{"formula": "AgAuK2", "sg": "Amm2", "xc": "r²SCAN", "magnetization M [μB/atom]": 0.00}
{"formula": "AsS3Sb", "sg": "Pnma", "xc": "HSE06+D3", "magnetization M [μB/atom]": 0.00}
{"formula": "C2LiO2", "sg": "C2/m", "xc": "rev-vdW-DF2", "magnetization M [μB/atom]": 0.00}
{"formula": "CaGa2Mg2N4", "sg": "P42/m", "xc": "HSE06", "magnetization M [μB/atom]": 0.00}
{"formula": "ORhZr3", "sg": "Cmcm", "xc": "r2SCAN+rVV10", "magnetization M [μB/atom]": 0.00}
{"formula": "Na3Sn2", "sg": "R-3m", "xc": "r²SCAN", "magnetization M [μB/atom]": 0.00}
{"formula": "CoFe3Ga", "sg": "Cm", "xc": "r²SCAN", "magnetization M [μB/atom]": 1.91}
{"formula": "Pd5AlSe2", "sg": "I4/mmm", "xc": "r²SCAN", "magnetization M [μB/atom]": 0.00}
{"formula": "SrZn(OH)4·H2O", "sg": "P-1", "xc": "r2SCAN+rVV10", "magnetization M [μB/atom]": 0.00}
{"formula": "Ba3Ge2Si2", "sg": "Immm", "xc": "r²SCAN", "magnetization M [μB/atom]": 0.00}
{"formula": "AgTa2Te4", "sg": "Pm", "xc": "r²SCAN", "magnetization M [μB/atom]": 0.00}
{"formula": "AgCuZrTe3", "sg": "C2/m", "xc": "r2SCAN+rVV10", "magnetization M [μB/atom]": 0.00}
{"formula": "Al5Sb3Te3", "sg": "Cm", "xc": "HSE06", "magnetization M [μB/atom]": 0.00}
{"formula": "Ni34O40Tc3", "sg": "I4/mmm", "xc": "r2SCAN+U", "magnetization M [μB/atom]": 0.12}
{"formula": "As2Mg", "sg": "I4122", "xc": "r2SCAN+rVV10", "magnetization M [μB/atom]": 0.00}
{"formula": "CaPb3Se4", "sg": "Cmmm", "xc": "HSEsol", "magnetization M [μB/atom]": 0.00}
{"formula": "LuMn2O5", "sg": "Pbam", "xc": "r²SCAN", "magnetization M [μB/atom]": 0.00}
{"formula": "Al4CaRhSi2", "sg": "P4/mmm", "xc": "r²SCAN", "magnetization M [μB/atom]": 0.00}
{"formula": "AuSe2", "sg": "P21/m", "xc": "HSE06", "magnetization M [μB/atom]": 0.00}
{"formula": "O4SnTi", "sg": "P-421m", "xc": "r²SCAN", "magnetization M [μB/atom]": 0.00}
{"formula": "Cs2H5In", "sg": "P4/mmm", "xc": "r2SCAN+rVV10", "magnetization M [μB/atom]": 0.00}
{"formula": "rhombohedral FeLaO3", "xc": "r2SCAN+U", "magnetization M [μB/atom]": 0.00, "lab value": "FeLaO3 (orthorhombic perovskite, Pnma): saturation moment per atom 0.0088 μB (single crystal, in a saturating field, weak ferromagnetic moment of canted antiferromagnet)"}
{"formula": "thortveitite-type As2Ca2O7", "sg": "C2/m", "xc": "r²SCAN", "magnetization M [μB/atom]": 0.00}
{"formula": "Li2GeN2", "sg": "P21/c", "xc": "r2SCANh", "magnetization M [μB/atom]": 0.00}